First-principles data

[DFT-r2SCAN] Ba3Br4Cl2 (space group P1, #1): B0 = 31 GPa
[DFT-r2SCAN] EuSiZn (space group P63/mmc, #194), (0001) slab: work function = 1.98 eV
[r²SCAN+U] O9Ti2V4 (space group P-3c1, #165): ρ_calc = 4.77 g/cc, E_hull (compound itself excluded from the hull) = -10 meV atom⁻¹
[DFT-r2SCAN] LaGe (space group Cmcm), (021) surface: surface energy σ = 0.77 J m⁻²
[DFT-r2SCAN] Co8N (space group Fm-3m, #225), (1 1 1) slab: surface energy σ = 2.01 J m⁻²
[DFT-r2SCAN] AuMg4Rh3 (space group I4/mmm, #139), (0 0 1) slab: surface energy σ = 1.59 J m⁻²
[r²SCAN+U] O7Si2V2 (space group P-1, #2): largest site-resolved magnetic moment = 1.55 Bohr magnetons, saturation magnetic polarisation Js = 0.00 T, energy change from FM to the most stable non-FM ordering = -4 meV per magnetic atom
[r²SCAN+U] Cu3Fe2MgO8 (space group R-3m, #166): largest site-resolved magnetic moment = 3.71 Bohr magnetons, saturation magnetic polarisation Js = 0.41 T, absolute value of the spin polarization at EF = 100 %, energy change from FM to the most stable non-FM ordering = -180 meV per magnetic atom